- LaPdAl (space group P-6m2, hexagonal): HSE06 (remark: doubtful: it includes the strain energy of another functional's geometry) formation energy per atom -0.85 eV per atom
- TbPtP (space group F-43m, cubic): PBEsol formation energy per atom -1.03 eV per atom
- BaAl2B2O7 (space group Cmcm): r2SCAN-L (remark: doubtful: it includes the strain energy of another functional's geometry) formation energy per atom -2.97 eV per atom
- MoNi3Si5 (space group P3m1, trigonal): r2SCAN formation energy per atom -0.28 eV per atom
- AuAg2Se2 (space group C2/m, monoclinic): PET-OMat-S (machine-learned potential) (remark: doubtful: it relaxed to a cell whose proportions differ from the given one's by over 8%) formation energy per atom -0.05 eV per atom
- W3Ta2NbAl2 (space group Pm): PET-OMat-S (machine-learned potential) formation energy per atom -0.11 eV per atom
- ZrMoSi2C4 (space group P3m1, trigonal), P3m1 chemical order, 30% hetero-pairs: HSE06 (remark: doubtful: it includes the strain energy of another functional's geometry) formation energy per atom 0.16 eV per atom
- ZrW2O8 (space group P-3m1, trigonal): r2SCAN+D3(BJ) (remark: doubtful: it relaxed to a cell whose proportions differ from the given one's by over 8%) formation energy per atom -2.65 eV per atom
- CsMgIrCl6 (space group P312, trigonal): SCAN+rVV10 formation energy per atom -1.57 eV per atom
- BaMgPF (space group P4/nmm): LDA formation energy per atom -2.21 eV per atom
- VSn2S4Se2 (space group P-3m1): PET-OMat-S (machine-learned potential) (remark: doubtful: it includes the strain energy of another functional's geometry) formation energy per atom -0.41 eV per atom
- Ti6PdSn (space group P-3, trigonal): PET-OMat-S (machine-learned potential) formation energy per atom -0.34 eV per atom